Simulation summary

## La₂TeH₄ (space group R-3m), neutral tellurium vacancy (VTe), 49-atom cell, from the pure elements
HSE06 results
remark: doubtful: it includes the strain energy of another functional's geometry
defect formation energy: 3.94 eV

## Sr₂AuGe₃ (space group Fmmm)
r2SCAN+SOC results
density of states within about 0.4 eV of the Fermi level: 0.217 states/eV per atom

## Pt₃Pd₇ (100) (space group C2/m), 20.6 Å film
MS-PBEl results
calculated band gap: 0.00 eV

## ordered Mg₀.₂Cd₀.₈S₀.₆Se₀.₄ (space group Cm), lead dopant on a cadmium site (PbCd) (site 4 of 4), 1 in 16
r2SCAN+rVV10 results
calculated widest gap near the Fermi level: 1.344 eV
calculated gap between filled and empty levels: 1.344 eV

## CsTlCdTiO₄ (space group I-4)
LDA results
remark: doubtful: it includes the strain energy of another functional's geometry
energy of mixing from Cs2CdTiO4 and Tl2CdTiO4 in the I-4 structure: -3.860 meV/atom

## HfNbCSn (space group P-3m1), (11-20) surface, 6.5 Å film
HSE06 results
density of states within about 0.2 eV of the Fermi level: 0.471 states/eV per atom

## NaAuS (space group P6₃/mmc), neutral sulfur vacancy (VS), 24-atom cell
r2SCAN results
remark: doubtful: the cell's symmetry or starting geometry may have kept it from a lower structure
mean outward shift of the defect site's first shell of neighbours: -0.831 Å
largest shift of a host atom: 0.831 Å

## Y₄GaTeSe₂ (space group P2/m)
vdW-DF3-opt2 results
density of states within about 0.4 eV of the Fermi level: 0.395 states/eV per atom

## WMoPt2 (space group P4/mmm), neutral Mo vacancy, 32-atom cell
r2SCAN results
mean outward shift of the defect site's first shell of neighbours: -0.023 Å
largest shift of a host atom: 0.050 Å

## MgSc₆SnN₈ (space group P-42m), neutral nitrogen vacancy (VN) (next to 3 Sc and 1 Sn), 32-atom cell, from the pure elements
r2SCAN results
defect formation energy: 3.03 eV

## Pd₂Au₃In₈ (space group Cmmm)
PBEsol results
energy of formation: -0.28 eV/atom

## ordered Cd₀.₈Zn₀.₂S₀.₈Te₀.₂ (space group Imm2), neutral cadmium self-interstitial (Cdᵢ), 30-atom cell, from the pure elements
r2SCAN+rVV10 results
defect formation energy: 2.59 eV